DFT results

Calculations on a 2-atom Ta cluster on bare Si(100), with buckled dimers (p(2×2)) (lowest form found, unreacted with the surface) with PBEsol (remark: the same calculation in r2SCAN+rVV10 missed its lab check; may include a change of the surface itself; the intact adatom is only metastable; rests on an intact structure that is metastable against reacting with the surface) yield a binding energy per atom against isolated adatoms (positive if bound) of -0.36 eV and an energy to detach one atom as an isolated adatom of -0.72 eV.
With r2SCAN+rVV10, we obtain for Fe_2 on α-cristobalite SiO2(101) with 4.9 F/nm² (lowest form found, unreacted with the surface) (remark: this method missed its lab check; rests on an intact structure that is metastable against reacting with the surface; the flat form isn't level) a binding energy per atom against isolated adatoms (positive if bound) of 1.12 eV, an energy to detach one atom as an isolated adatom of 2.24 eV, an energy per atom relative to the bulk metal of 3.57 eV and a binding energy per atom against free atoms (positive if bound) of 1.31 eV.